{"compound": "gas-phase dissociative electron attachment e⁻ + Sn(CH2tBu)Cl3 → Sn(CH2tBu)Cl2 + Cl⁻", "method": "B2GP-PLYP-D3(BJ)//ωB97X-D3(BJ)", "remark": "not checked against measurements", "thermochemical threshold energy at 0 K [eV]": 0.19}
{"compound": "HfZrO4", "space_group": "Cmmm", "system": "interstitial Ta", "method": "DD-RSH-CAM", "remark": "a lower state may be missing; spin-orbit coupling matters here, and is left out; less sure for a partly filled d or f shell; a charge may not be stable; this method missed its lab check", "transition level above valence band (+4/+3) [eV]": 4.09, "transition level below conduction band (+4/+3) [eV]": 2.36, "transition level above valence band (+3/+2) [eV]": 4.87, "transition level below conduction band (+3/+2) [eV]": 1.58, "transition level above valence band (+2/+1) [eV]": 4.98, "transition level below conduction band (+2/+1) [eV]": 1.47}